Simulation summary

r²SCAN gives monoclinic HfVS4 (P2/m) a density of states within about 0.4 eV of the Fermi level of 0.390 states/eV per atom, a spin polarisation near the Fermi level of 84.87 % and a largest spin moment on one atom of 1.234 μB.
r²SCAN gives rhombohedral ScAlInGaO6 (R3) a mean electron mass of 0.36 m_e.
PBE predicts that a 2D slab of Bi2S3 has a calculated band gap of 1.1 eV.
BLYP gives Sb incorporated on the P sublattice (SbP) in cubic Ga4As3P (P-43m) (1-in-4 replacement) (remark: doubtful: it includes the strain energy of another functional's geometry) a substitution energy of 0.6 eV.
PBE predicts that a (111) slab of cubic MoCo3 (Pm-3m) (4.1 Å thick film) has a net moment of 0.5 μB/atom.
PBE gives a neutral Ir vacancy (VIr) (site 1 of 4) in trigonal IrAl (P3m1) (-3% biaxial strain in the (0001) plane, 32-atom supercell) a mean outward shift of the defect site's first shell of neighbours of -0.045 Å and a largest shift of a host atom of 0.137 Å.
r²SCAN predicts that a neutral C vacancy (VC) (site 1 of 8) in trigonal Ta3NbSi4C8 (P3m1) (supercell size: 48 atoms) has a density of states within about 0.4 eV of the Fermi level of 0.254 states/eV per atom.
HSE06@PBE predicts that the (001) surface of monoclinic ZrO2 (P21/c) (10.3 Å film) has an ionization energy of 8.2 eV.